O-covered Al(111) at a coverage of 21.8 O atoms/nm², starting from the clean surface, removal of one surface atom as Al(g), 0.83 nm^2 surface supercell by RPBE//r2SCAN+rVV10 (remark: not checked against measurements; a rebuilt layer, which a real surface needn't reach; an upper bound) → minimum removal energy over the sites sampled, any ligands coming from the surface 4.20 eV
Si(111), with one H on each top Si atom, after adsorbing 5.2 HCl per nm², removal of one surface atom as SiCl3(g), 1.15 nm² cell by rev-vdW-DF2//r2SCAN+rVV10 (remark: not checked against measurements; a rebuilt layer, which a real surface needn't reach; an upper bound) → minimum removal energy over the sites sampled, any ligands coming from the surface 3.35 eV
Si0.5Ge0.5(100)-(2×1), one H per dimer atom, with 0.8 HF nm⁻² adsorbed, removal of one surface atom as SiHF(g), 1.23 nm^2 surface supercell by r2SCAN+rVV10 (remark: not checked against measurements; a rebuilt layer, which a real surface needn't reach; an upper bound; one random arrangement of the alloy) → minimum removal energy over the sites sampled, any ligands coming from the surface 4.42 eV
hydroxylated monoclinic HfO2(-111), with 2.3 terminal OH and 2.3 bridging OH per nm², after adsorbing 3.1 HCl per nm², removal of one surface atom as H2O(g), 1.31 nm² cell by RPBE//r2SCAN+rVV10 (remark: not checked against measurements; a rebuilt layer, which a real surface needn't reach; an upper bound) → minimum removal energy over the sites sampled, any ligands coming from the surface 0.71 eV
O adsorbed on clean Ge(100)-p(2×2) with tilted dimers, 1.6 atoms/nm², removal of one surface atom as GeO(g), 1.28 nm^2 surface supercell by HSE06//r2SCAN+rVV10 (remark: not checked against measurements; a rebuilt layer, which a real surface needn't reach; an upper bound) → minimum removal energy over the sites sampled, any ligands coming from the surface 3.44 eV
F-containing amorphous Al2O3 (restructured, HF uptake of 1.8 molecules nm⁻²), removal of one surface atom as AlF3(g), 1.11 nm^2 surface supercell by HSE06//r2SCAN+rVV10 (remark: not checked against measurements; a rebuilt layer, which a real surface needn't reach; an upper bound; one patch of a glass that a learned potential made) → minimum removal energy over the sites sampled, any ligands coming from the surface 2.62 eV
AlN(10-10), with one F on each top Al and one H on each top N, after replacing 1.1 N per nm² by 3 F each, removal of one surface atom as AlF3(g), 0.93 nm^2 surface supercell by rev-vdW-DF2//r2SCAN+rVV10 (remark: not checked against measurements; a rebuilt layer, which a real surface needn't reach; an upper bound) → minimum removal energy over the sites sampled, any ligands coming from the surface 1.60 eV
HCl/GaN(10-10) (3.0 molecules nm⁻² adsorbed on the clean surface), removal of one surface atom as GaCl3(g), 0.99 nm^2 surface supercell by HSE06//r2SCAN+rVV10 (remark: not checked against measurements; an upper bound) → minimum removal energy over the sites sampled, any ligands coming from the surface 6.05 eV